| Formula | Space group | Case | Theory | Result |
|---|---|---|---|---|
| rhombohedral TiTeHI | R3m, rhombohedral | at the lattice parameters of TiSeHI | rVV10 | calculated smallest direct gap 1.331 eV |
| rhombohedral ordered Sr0.5Ca0.5Br | R-3m, rhombohedral | - | PET-MAD-S 1.6 (machine-learned potential) | isotropic shear modulus μ (Hill approximation) 7.01 GPa; E_Hill 18.27 GPa; single-crystal elastic constant C11 23.64 GPa; single-crystal elastic constant C12 7.08 GPa; single-crystal elastic constant C13 14.12 GPa; single-crystal elastic constant C33 23.50 GPa |